Calculated properties

tetragonal ZrTi2Hg in #131, wavelength: 633, thickness: 10 by PBEsol → yellowness b* 4, chroma C* 4, share of sunlight that a flat surface absorbs 34 %, transmittance of daylight through a film 10 nm thick 23 %, width of the hyperbolic range of photon energy 0.00 eV, contrast of the reflectance between polarisations at 633 nm 0 points